NbV2Ru6Zn3 (space group No. 71) / PET-OMAD-S (machine-learned potential) / V/N 13.4 Å3/atom
PtNi3Cu2Al4 (space group No. 156), (11-20) facet, 4.0 Å thick film / DFT (r2SCAN) / workfunction 4.65 eV
Ba2AgO3 (space group No. 71), C_O (next to 2 Ag), 1 out of 15 / DFT (r2SCAN) / ΔE_sub 7.07 eV
TiAl3 (titanium trialuminide) (space group No. 166), neutral Al_Ti, 36-atom supercell, Ti-rich conditions / DFT (r2SCAN) / formation energy 0.03 eV
BaMg5Ga2 (space group Immm), (010) surface, 12.2 Å film / HSE12 / theoretical VBM–CBM gap 0.00 eV
SrAgCrSe3 (space group No. 11), neutral V_Cr, 24-atom host supercell, chemical potentials taken from the elemental phases / r²SCAN+rVV10 / formation energy 3.22 eV
Au3Ag2 (space group No. 83), (110) facet, 9.0 Å thick film / DFT (r2SCAN) / mean distance to the closest neighbouring atom 2.806 angstrom / film thickness (nucleus to nucleus) 8.029 angstrom / minimum nearest-neighbour distance 2.768 angstrom
KIrF6 (potassium hexafluoroiridate(V)) (space group No. 166), (11-20) facet, 15.2 Å thick film / hybrid DFT (HSE06) / conduction band minimum below the vacuum level 6.97 eV
Sn6PbGeSi4 (space group No. 21) / GFN1-xTB (tight binding) / maximum zone-centre vibrational frequency of the computational cell 345.7 cm^-1
BaAg3Sb2 (space group C2/m), (110) surface, 13.2 Å film / DFT (r2SCAN) / mean distance to the closest neighbouring atom 2.896 angstrom / film thickness (nucleus to nucleus) 12.12 angstrom / minimum nearest-neighbour distance 2.658 angstrom
PtCo2Cu3 (space group No. 6) / DFT-PBEsol / V/N 11.8 Å3/atom
Ga5AlP6 (space group Pmm2), Se substituting for P (site 1 of 4), 1 in 12 / SevenNet-0 (machine-learned potential) / ΔE_sub -0.34 eV
Co2Pt3Ni (space group No. 164), (0001) facet, 12.9 Å thick film / DFT-PBEsol / average DOS within approximately ±0.2 eV of the Fermi level 1.156 states/eV per atom / largest on-site spin moment 1.965 μB
Ca2Pt2Sn (space group No. 71), (100) facet, 8.9 Å thick film / DFT (r2SCAN) / surface energy γ 1.01 J/m2
Y2Zn4GaAl3 (space group No. 115) / hybrid DFT (HSE06) / average DOS within approximately ±0.4 eV of the Fermi level 0.233 states/eV per atom
TiZnIn2 (space group P4/mmm), Cd substituting for Zn, 1 in 8 / r²SCAN+SOC / ΔE_sub 0.24 eV
Ta2NbP, (010) film, about 14 Å thick (on the ordered crystal's own axes) / HSE03 / theoretical VBM–CBM gap 0.00 eV
Ba2PI (space group No. 166), (11-20) facet, 7.0 Å thick film / DFT-PBEsol / conduction band minimum below the vacuum level 2.23 eV
ordered WS1.5Se0.5 (space group No. 44), neutral H_i, 24-atom host supercell, chemical potentials taken from the elemental phases / PET-OMat-S+D3(BJ) (machine-learned potential) / formation energy 0.52 eV
CaSc2Pd2 (space group No. 127) / DFT (r2SCAN) / V/N 21.2 Å3/atom
SrZrSe3 (strontium zirconium selenide) (space group No. 62), (010) facet, 7.9 Å thick film / hybrid DFT (HSE06) / conduction band minimum below the vacuum level 3.70 eV
HgTl2SnI4 (space group C2/m) / DFT (LDA) (remark: doubtful: it includes the strain energy of another functional's geometry) / ΔHf -0.64 eV atom⁻¹
PtPd4Bi, (010) slab, slab thickness of about 8 Å, indexed in the ordered cell, Pd atoms nearest the surface replaced with Ni / hybrid DFT (HSE06) / magnetic moment per atom 0.37 μB per atom
CaYPd5Si2 (space group No. 123), Sc_Y, 1 out of 4 / DFT (r2SCAN) / average DOS within approximately ±0.4 eV of the Fermi level 0.445 states/eV per atom
ordered Ga0.25Al0.75As (space group No. 121), neutral V_Al (site 2 of 2), 32-atom host supercell, chemical potentials taken from the elemental phases / MACE-MPA-0 (machine-learned potential) / formation energy 3.28 eV
BaMgAuGa2 (space group No. 44), (100) facet, 11.1 Å thick film / MS-PBEl (remark: doubtful: it includes the strain energy of another functional's geometry) / surface energy γ 0.82 J/m2
MnCo5 (space group No. 123), (110) facet, 5.2 Å thick film / hybrid DFT (HSE06) / magnetic moment per atom 2.23 μB per atom
RbNaMg2P2 (space group No. 99), Sr_Rb, 1 out of 8 / hybrid DFT (HSE06) (remark: doubtful: it includes the strain energy of another functional's geometry) / ΔE_sub 0.08 eV
ordered Cs0.75Rb0.25Br (space group I4/mmm, tetragonal), K dopant on a Rb site, 1 in 5 / DFT (LDA) (remark: doubtful: it includes the strain energy of another functional's geometry) / ΔE_sub 0.11 eV
WNi2Cu (space group P4/mmm) / hybrid DFT (HSE06) / average DOS within approximately ±0.2 eV of the Fermi level 0.363 states/eV per atom / mean magnitude of the group velocity on the Fermi surface 6.763 10⁵ m/s
AgInSe2 (silver indium selenide) (space group No. 166), (11-20) facet, 9.9 Å thick film / hybrid DFT (HSE06) (remark: doubtful) / theoretical VBM–CBM gap 0.44 eV; vs experimental value: bulk AgInSe2 (I-42d): band gap = 1.2 eV
SrCuNiF6 (space group No. 5), neutral F_i, simulation box of 27 atoms / r²SCAN+rVV10 / theoretical largest gap near EF 1.195 eV / theoretical HOMO-LUMO gap 0.056 eV